DFT results

At the LAK ΔSCF on r2SCAN geometries level, a metal with a share of the trapped electrons at an O vacancy holding one H (charge -1; with two electrons trapped on metals) in amorphous In-Ga-Zn-O (In:Ga:Zn = 5:1:3) (remark: not checked against measurements; a learned potential made the glass; without the cell's charged background, about 0.2 eV higher per unit of positive charge; most sites may ionize in a larger cell; most sites are probably less stable than at charge +1) shows a core-level In 3d binding-energy shift (relative to its element's mean in the defect-free film, mean over 10 sites where that is In) of -0.40 eV, a core-level In 3d binding-energy shift (relative to its element's mean in the defect-free film, lowest of 10 sites where that is In) of -0.70 eV, a core-level In 3d binding-energy shift (relative to its element's mean in the defect-free film, highest of 10 sites where that is In) of -0.06 eV, a core-level In 3d binding-energy shift (relative to its element's mean in the defect-free film, mean over the 3 sites where it's bonded to 4 O) of -0.44 eV and a core-level In 3d binding-energy shift (relative to its element's mean in the defect-free film, mean over the 4 sites where it's bonded to 5 O) of -0.44 eV.

At the rev-vdW-DF2 level, an ordered monolayer of the carboxylic acid C13H26O2 (R-COOH → RCOO* + H*, R = dodecyl, H* on a surface anion) on bare Cu2O(111) (4.84 molecules per nm², 3 per cell) (remark: this kind of calculation missed its lab check; a non-stoichiometric surface may be more stable; not every molecule is bonded to the surface; protons moved, so the layer isn't quite the equation's product; includes a rearrangement of the surface) shows a monolayer thickness (from the uncoated surface's top atom to the molecules', not counting H) of 14.8 Å.

At the HSE06 on r2SCAN geometries level, an O atom (bonded to 2 In and 1 Ga; 2.69 Å from the defect) at interstitial H (charge -1; as a hydroxyl; nearest metals Ga at 2.3 Å, In at 2.8 Å, In at 2.9 Å, In at 3.2 Å and In at 3.3 Å) in non-crystalline InGaZnO4 (remark: such values missed their lab check; a learned potential made the glass; it may ionize in a larger cell; metals trap two of the electrons, and in HSE06 such forms are almost never as stable as charge +1) shows a quadrupole coupling C_Q of ¹⁷O of 5.41 MHz.

At the r2SCAN level, the Σ51 (551)[1-10] symmetric tilt grain boundary in CsCl-type NiAl (remark: not checked against measurements; may depend on the cell's size) shows a grain boundary energy of 1.302 J/m² and an excess volume per area of 0.30 Å.

According to rev-vdW-DF2, Ni(tmeda)(C2H4)Cl adsorbed on Ni(111) (tmeda: tetramethylethylenediamine) (remark: some starts fell apart, so it may be short-lived) has a net Bader charge on the adsorbate of -0.35 e, a work function change on adsorption (one adsorbate per 1.32 nm²) of -1.63 eV and a highest harmonic wavenumber of the adsorbate of 3048 cm-1.

According to harmonic transition-state theory on r2SCAN+rVV10//rev-vdW-DF2, the reaction CHCHCHC* → C2H2* + CHC* on Al/Rh-terminated RhAl(110) (remark: the same calculation in rev-vdW-DF2 missed its lab check on barriers; a much lower path may exist) has a log10 of the forward rate constant in s⁻¹ (200 °C) of -0.4, a log10 of the forward rate constant in s⁻¹ (300 °C) of 1.9, a log10 of the forward rate constant in s⁻¹ (400 °C) of 3.6 and a log10 of the backward rate constant in s⁻¹ (300 °C, per site at unit coverages) of -1.2.

According to r2SCAN, interstitial W in wurtzite GaN (space group P63mc) (net spin 0 μB at charge +4 and 1 μB at charge +3, in a metastable form at charge +3) has a mass-weighted displacement ΔQ between the charge states (+4/+3) of 3.82 amu^½ Å and a largest displacement of an atom between the charge states (+4/+3) of 0.19 Å.

According to r2SCAN, an O atom (bonded to 1 In and 2 Ga; 3.05 Å from the defect) (the lower in shift of 2 such) at an O vacancy (charge +2; the missing O was bonded to 1 In and 2 Ga; nearest metals In at 2.1 Å, Ga at 2.2 Å, Ga at 2.3 Å, Ga at 2.7 Å and Ga at 3.2 Å) in amorphous In-Ga oxide (In:Ga = 1:1) (remark: not checked against measurements; a learned potential made the glass; includes a lasting rearrangement of the glass; without the cell's charged background, about 0.2 eV higher per unit of positive charge; with the core hole its sign may differ) has an initial-state O 1s binding-energy shift (relative to its element's mean in the defect-free film) of -0.53 eV and an initial-state O 1s binding-energy shift (relative to the same atom without the defect) of -0.12 eV.

At the r2SCAN+rVV10 level, vacancy-compensated Al-doped Pca2₁ HfO2, Al on 6.25% of cation sites and vacancies on 1.56% of O sites ((001) layer strained biaxially by -2%, random alloy modelled by a single Hf30Al2O63 SQS, no domain walls, long axis as 1 and polarization direction as 3, fluorite taken as the nonpolar reference) (remark: not checked against measurements) shows an elastic constant C11 of 424 GPa, an elastic constant C22 of 422 GPa, an elastic constant C33 of 447 GPa, an elastic constant C23 of 158 GPa, an elastic constant C13 of 129 GPa and an elastic constant C12 of 195 GPa.

At the r2SCAN level, Mo on Si's site in TiSi2 (space group Fddd) (with a the shortest axis and c the longest) (remark: not checked against measurements) shows a formation energy relative to that of Mo's most stable site (extreme Ti-rich limit, where a native defect costs no energy) of 0.71 eV, a formation energy relative to that of Mo's most stable site (extreme Si-rich limit, where a native defect costs no energy) of 6.20 eV and a formation energy relative to that of Mo's most stable site (chemical potentials midway between their two extremes) of 3.45 eV.

At the transition-state theory on optB88-vdW//r2SCAN+rVV10 level, the reaction MoCl4* + H2 → MoHCl3* + HCl on wurtzite CoO(0001) with 5.7 bridging OH per nm² (a model of cobalt's native oxide), carrying the product of MoCl5 → MoCl4* + Cl* (1.40 nm² surface unit cell, gas-phase pressure of 10 Pa) (remark: not checked against measurements; a lower path may exist; a spin crossing wasn't calculated; other bonds change too; the precursor's own reaction is doubtful; this method nearly closes the oxide's gap) shows a log10 of the reverse rate constant in s⁻¹ (250 °C) of 9.0.

At the ωB97M-V//r2SCAN+rVV10 level, the reaction O-H* + RuCpEt(CO)2 → O-RuEt(CO)2* + CpH (RuCpEt(CO)2 = dicarbonyl(cyclopentadienyl)(ethyl)ruthenium) at a full inhibitor layer of acetic acid (bound by AcOH + OH* → C2H3O2* + H2O; 0.7 per nm²) on SiOCH model surface of methylated a-SiO2 (2.8 Si-CH3/nm², 1.4 OH/nm²) (1.45 nm² supercell) (remark: not checked against measurements; one patch of a glass that a learned potential made; the slab may have a lower form) shows a transition-state energy (relative to the separated reactants) of 1.49 eV, an activation barrier (from the adsorbed state) of 2.12 eV, a shift of the transition-state energy by the inhibitor (inhibited less uninhibited surface, each at its best site) of 0.66 eV, a reaction energy (from the separated reactants to the adsorbed products) of 1.03 eV and a reaction energy (from the separated reactants to the separated products) of 2.17 eV.

According to r2SCAN+rVV10 on rev-vdW-DF2 geometries, an ordered monolayer of the thiol C2H6S (R-SH → RS* + H*, R = ethyl, H* on a surface anion) on bare (0001)-oriented α-Al2O3 substrate (grafting density 5.11 molecules/nm², 1 per simulation cell) (remark: this kind of calculation missed its lab check; such changes were mostly too negative) has a change in work function on coating (the step in the vacuum level, with no band bending) of 0.64 eV.

At the r2SCAN ΔSCF on HSE06 geometries level, a Si atom (bonded to 1 H at 1.49 Å and 3 C at 1.85 to 1.88 Å; bonded to the added H; 0.9 Å into the 4H-SiC from the interface at the Si face (0001) of 4H-SiC) at interstitial H (charge -1; 0.6 Å into the amorphous SiO2 from the interface at the Si face (0001) of 4H-SiC) in a stack of 4H-SiC slab with SiO2-covered polar surfaces (remark: atoms' shifts narrowly missed their lab check; one small model of the interface; the frozen core made Si's shifts 12% too large in test molecules) shows a core-level Si 2p binding-energy shift (relative to the same atom without the defect) of -0.71 eV.

At the ωB97X-D3(BJ) level, the transition state of the gas-phase ligand exchange TaCl5 + Al(N(CH3)2)3 → Ta(N(CH3)2)Cl4 + Al(N(CH3)2)2Cl (spin multiplicity 1, reaction step 2/2) shows a Al-Cl distance (bond that the reaction forms) of 2.33 Å and a Al-Cl Mayer bond order (bond that the reaction forms) of 0.59.

At the r2SCAN+rVV10 level, an N atom (bonded to 3 C) of gaseous ethyldimethylamine (NEtMe2) (free molecule) shows a shortest bond length N-C of 1.45 Å and a longest bond length N-C of 1.46 Å.

According to HSE06, N on O's site in amorphous In-Ga-Zn oxide (In:Ga:Zn = 1:1:4) (at an O site originally bonded to Zn at 1.94 Å, Zn at 1.99 Å, Zn at 2.01 Å, Zn at 2.02 Å, Fermi level at the conduction band minimum, against ½N2 and ½O2) (remark: a learned potential made the glass; not checked against measurements, and a related check on crystals missed; a single hole may be bound too weakly; one site in one model; may include the glass's own relaxation) has a formation energy (charge 0) of 4.53 eV.

According to transition-state theory on rev-vdW-DF2//r2SCAN+rVV10, the reaction N-[C4H8O]* + Hf(NMe2)4 → N-Hf(NMe2)3* + [C4H8O]NMe2* (Hf(NMe2)4 = tetrakis(dimethylamido)hafnium) at a full inhibitor layer of butanal (bound by butanal → C4H8O*; 0.9 per nm²) on a-Si3N4 with 4.3 NH2/nm² and 4.3 NH/nm² (1.16 nm² surface unit cell, gas-phase pressure of 10 Pa) (remark: not checked against measurements; its edge-sharing tetrahedra may be unusually reactive; one patch of a glass that a learned potential made; the slab has a lower form; with estimated vibrations) has a log10 of the rate constant of the reaction from the adsorbed state in s⁻¹ (250 °C) of -8.2.

At the harmonic transition-state theory on r2SCAN+rVV10//rev-vdW-DF2 level, the reaction SiH2Cl* → SiHCl* + H* on Si-terminated ZrSi2(021) (axes c < a < b) (remark: the same calculation in rev-vdW-DF2 missed its lab check on barriers) shows a log10 of the forward rate constant in s⁻¹ (200 °C) of 8.2, a log10 of the forward rate constant in s⁻¹ (300 °C) of 9.0, a log10 of the forward rate constant in s⁻¹ (400 °C) of 9.6 and a log10 of the backward rate constant in s⁻¹ (300 °C, per site at unit coverages) of 5.2.

At the PBE0-D3(BJ)//ωB97X-D3(BJ) level, the gas-phase dissociation Cu(nacnac)(CO) → Cu(nacnac) + CO (nacnac: N,N'-dimethyl-2,4-pentanediiminato) (remark: not checked against measurements) shows a bond dissociation energy at 0 K of 1.45 eV.

According to RPBE ΔSCF on r2SCAN+rVV10 geometries, a Si atom (in C6H16NSi; bonded to 2 H and N, and to O of the surface) of reacted SiH3(NiPr2) (split into C6H16NSi (on O) and H (on Mo)) on p(2×1)-O/Mo(110) (0.5 ML, threefold hollow) (at a coverage of 0.89/nm²) (remark: not checked against measurements; other products may be lower) has a core-level Si 2p3/2 binding-energy shift (relative to Si bonded to 3 H and N in gaseous SiH3(NiPr2), after adding the adsorbate-free surface's work function) of -0.18 eV.

At the optB88-vdW//rev-vdW-DF2 level, the O-transfer step from adsorbed CHCO to the Ir(211) surface, CHCO* → CHC* + O* (remark: the same calculation in rev-vdW-DF2 missed its lab check) shows an activation barrier from the adsorbed reactant of 1.62 eV.

At the HSE06 on r2SCAN geometries level, an In atom (bonded to 5 O and 1 H; to 5 O without the defect; 2.20 Å from the defect) at interstitial H (charge -1; as H on metal; nearest metals Zn at 1.5 Å, In at 2.2 Å, Zn at 2.5 Å, In at 2.6 Å and Zn at 2.8 Å) in amorphous In-Zn-O with In:Zn = 1:2 (remark: such values missed their lab check, which had only other elements; a learned potential made the glass; usually not the lowest form at this charge; includes a lasting rearrangement of the glass) shows a quadrupole coupling C_Q of ¹¹⁵In of 147 MHz.

According to rev-vdW-DF2, the CHCHCHCHC adsorbate on the Si termination of TiSi(210) (axis convention b < c < a) has a net Bader charge on the adsorbate of -2.50 e, a work function change on adsorption (one adsorbate per 0.97 nm²) of -0.26 eV and a highest harmonic wavenumber of the adsorbate of 3059 cm-1.